Simulation summary

| Crystal | Space group | System | Method | Remark | Result |
|---|---|---|---|---|---|
| ordered ZnSnAs₀.₅Sb₁.₅ | C2 | - | DFT-PBEsol | - | ΔHf -0.04 eV atom⁻¹ |
| Ni2AuGa | - | (100) film, about 9 Å thick (on the ordered crystal's own axes) | DFT-HSE06 | - | vacuum work function 4.24 eV |
| ScSbS₃ | P2₁/m | sheet, 2 layers | r²SCAN+rVV10 | - | ionization potential 5.74 eV |
| Cr₅B₂P | Fmmm | - | DFT-PBEsol | - | N(E) within ~0.4 eV of EF 1.006 states/eV per atom |
| La₂YLuO₆ | P2₁/c | neutral missing Y atom, 40-atom cell | DFT-PBEsol | - | net magnetic moment of the simulation cell (spin only) 3 Bohr magnetons; maximum local spin moment 0.297 Bohr magnetons |
| orthorhombic BaSiO₃ | - | - | DFT-PBEsol | - | calculated smallest direct gap 4.834 eV |
| FrGaSSe | P-1 | (110) surface, 10.6 Å film | DFT-HSE06 | - | surface energy per unit area 0.22 J/m^2 |
| Pt₇Sn₃ | C2/m | - | DFT-HSE06 | doubtful: it includes the strain energy of another functional's geometry | ΔHf -0.51 eV atom⁻¹ |
| CuIn₂Se₃Cl | P1 | Hg dopant on an In site (site 1 of 2), 1 in 10 | DFT-r2SCAN | - | calculated width of the largest electronic gap close to EF 0.925 eV; calculated energy gap between occupied and unoccupied states 0.000 eV |
| Ba4AgGe | C2/c | neutral C interstitial, 24-atom cell | DFT-PBEsol | doubtful: the average over energy may be far from the value at the Fermi level itself, and can even change the other way | N(E) within ~0.4 eV of EF 0.952 states/eV per atom |
| TiNbCoSi₂ | C2/m | - | r²SCAN+rVV10 | - | calculated VBM–CBM gap 0.00 eV |
| La₄AsPTe₂ | Pmm2 | - | PET-OMAD-S (machine-learned potential) | - | bulk elastic modulus 62 GPa |
| MgZrRh | P4/nmm | - | DFT-r2SCAN | - | lattice parameter a 3.275 angstrom; unit-cell parameter c 10.18 angstrom; volumetric mass density 6.645 g/cm³; mean nearest-neighbour distance 2.767 angstrom; smallest interatomic separation 2.751 angstrom |
| RhCo₂Pt | P4/mmm | neutral interstitial H atom, 32-atom cell | DFT-r2SCAN | - | largest host-atom relaxation distance 0.063 angstrom |
| KAgF₄ | I4/mcm | - | PBEsol+SOC | - | calculated energy gap between occupied and unoccupied states 1.933 eV |
| MgScNb2N4 | P2/m | O substituting for N (next to 2 Mg, 3 Nb and 1 Sc), 1 in 16 | DFT-r2SCAN | doubtful: the cells may differ in a second way, such as a distortion that only some of them made, so their differences needn't come from the stated change | N(E) within ~0.4 eV of EF 0.211 states/eV per atom |
| Hf₃GeO₈ | P2/m | neutral missing Hf atom (site 1 of 2), 24-atom cell, from the pure elements | MS-PBEl | doubtful: it includes the strain energy of another functional's geometry | E_f 15.76 eV |
| CuBS2 | I-42d | Pb substituting for Cu, 10% Pb | r²SCAN+rVV10 | doubtful | net magnetic moment of the simulation cell (spin only) 0.262 Bohr magnetons; maximum local spin moment 0.030 Bohr magnetons |
| CrRh₅ | P6̄2m | - | HSE12s | - | N(E) within ~0.2 eV of EF 0.894 states/eV per atom |
| Fr₂WOCl₅ | I4mm | S dopant on an O site, 1 in 4 | DFT-HSE06 | - | N(E) within ~0.4 eV of EF 0.293 states/eV per atom |
| VInGa₃ | R3̄m | - | DFT-r2SCAN | - | cell volume per atom 20.5 Å^3/atom |
| ScRh₂NiB | P4/mmm | neutral Rh-on-Sc antisite, 30-atom cell, from the pure elements | DFT-HSE06 | doubtful: it includes the strain energy of another functional's geometry | E_f 5.17 eV |
| Zr₂Zn₃Al₃ | Pmmm | neutral Zr-on-Zn antisite (next to 4 Al, 4 Zn and 4 Zr), 32-atom cell, from the pure elements | DFT-PBEsol | - | E_f 1.36 eV |
| Sc₃Pd₂ | P4/mbm | (100) face, 10.9 Å film | r²SCAN+rVV10 | - | N(E) within ~0.2 eV of EF 1.025 states/eV per atom |